DFT results

crystal  symmetry  system  method  EA [eV]
Hf2N2O  P21/m  (010) surface, 3.4 Å film  HISS  2.11
ThSrBr6  Pmma, #51  nanosheet, layer number N = 1  rVV10  4.36
GaAl2AsSb2  Cm  (010) surface, 8.5 Å film  r2SCAN  4.04
TaTiScO6 (100) surface  P4_2nm, #102  t_film = 9.4 Å  r2SCAN  4.77
LaTeO4F (010) surface  C2/m, #12  t_film = 7.6 Å  r2SCAN  3.90
Pb2AcNaS4 (100) surface  I4/mmm, #139  t_film = 5.9 Å  HSEsol  2.23
In2HgCu2S5 (010) surface  Cm, #8  t_film = 5.9 Å  r²SCAN+rVV10  4.69
CdSr2As2 (100) surface  Cmc2_1, #36  t_film = 6.6 Å  HSE06  3.24